Crystal  Symmetry  Case  Method  Remark  Result
amorphous Al₂O₃ surface with OH at an areal density of 7.2 nm⁻²  -  surface O atom (bonded to 3 Al; accepting an H bond from O; 2.9 Å below the adsorbate-free surface's top heavy atom) beside intact adsorbed thiophene, coverage 0.90 per nm²  r2SCAN ΔSCF on r2SCAN+rVV10 geometries  its lab check passed, but had no case like this; one small patch, and a learned potential made the glass; the surface is metastable, as it has a lower form; a bond of the surface opens  core-level O 1s binding energy (from the vacuum level of the adsorbate-free surface, calibrated to one measured line) 535.89 eV; core-level O 1s binding-energy shift (relative to the substrate's own line) -0.15 eV; initial-state part of the O 1s shift (relative to the substrate's own line) -0.23 eV; final-state (screening) part of the O 1s shift (relative to the substrate's own line) 0.08 eV
bare, unpassivated (001) surface of the C54 polymorph of TiSi₂  -  C atom (bonded to 2 H, C and Al; one of 2 alike) of intact adsorbed AlEt3, coverage 0.64 per nm²  RPBE ΔSCF on r2SCAN+rVV10 geometries  its lab check passed, but had no case like this; the thin slab distorts; the surface is metastable, as it has a lower form  core-level C 1s binding energy (from the Fermi level, calibrated to one measured line) 283.71 eV
Ru(0001)/N/Ru(0001) sandwich (hcp Ru, 3.5 N atoms per nm²)  -  listed from the bottom up, close-packed rows parallel  r²SCAN  an idealized interface  net Bader charge per area of the N -3.9 e/nm²
Ru2Al3  I4/mmm  jump of one host Ru atom into a neighboring Ru vacancy, 3.02 Å jump with fractional vector 0, 0, -0.21  LAK + a wind-force scattering model  the same calculation in r2SCAN missed its lab check; its sign is often wrong in transition metals  electron-wind coefficient K, the wind's effective charge times the resistivity (negative if pushed along the electron flow) (current along the jump) -376 μΩ cm
Ni at the Ru(0001)/β-Si₃N₄(0001) coincidence interface  -  one solute atom per 1.58 nm², matched at 25:3 surface cells, rotated by 30°, Si3N4 strained by 2.6% and 2.6%  GGA-PBEsol  the same calculation in r2SCAN missed its lab check; an idealized interface, with no sites tried inside the Si3N4  Rice-Wang change in the work of separation per solute atom (negative if embrittling) (solute on the Ru fracture surface) 0.46 eV
Cl-terminated Si(100)-(2×1) (one Cl per dimer atom)  -  etch step (*Si)2(*SiCl)SiCl + HF(g) → (*Si)2SiClF + *SiHCl (HF breaking the Si-Si dimer bond), 1.18 nm² cell  transition-state theory on r2SCAN+rVV10  this method missed its lab check on barriers  log10 of the rate of crossing the barrier in s⁻¹ (from the gas at 1 Torr, per free site, 25 °C) -20.8; log10 of the rate of crossing the barrier in s⁻¹ (from the gas at 1 Torr, per free site, 250 °C) -10.5; log10 of the rate of crossing the barrier in s⁻¹ (from the gas at 1 Torr, per free site, 600 °C) -5.0; log10 of the rate constant of crossing the barrier in s⁻¹ (from the adsorbed state, 25 °C) -14.7; log10 of the rate constant of crossing the barrier in s⁻¹ (from the adsorbed state, 250 °C) -3.5
gas-phase reaction BMe2Et → BHMe2 + C2H4  -  -  transition-state theory on r2SCAN-D4//ωB97M-V  not checked against measurements; the saddle lies below the separated products  log10 of the high-pressure rate constant in s⁻¹ (200 °C) -3.8; log10 of the high-pressure rate constant in s⁻¹ (300 °C) -0.9; log10 of the high-pressure rate constant in s⁻¹ (400 °C) 1.0
fluorinated (-111) surface of monoclinic HfO₂ with 18.3 fluorine atoms per square nanometer  -  one impact of a neutral 15 eV Ar atom, incident along the normal, aimed at a point 0.1 Å from the highest Hf atom, on a line that passes 0.54 Å from F 1.8 Å above the top and 0.10 Å from Hf at the top, slab at 0 K  r2SCAN molecular dynamics  not checked against measurements; the total energy wasn't well conserved; one trajectory, not a mean  kinetic energy of the reflected Ar 2.03 eV; share of its energy that the reflected Ar keeps 13.5 %